## monoclinic NbTi$_{2}$Te$_{2}$Se$_{4}$ (C2/m)
SevenNet-0 (machine-learned potential) results
remark: doubtful: it includes the strain energy of another functional's geometry
energy of mixing from NbTi2Te6 and NbTi2Se6 in the C2/m structure: -22.09 meV/atom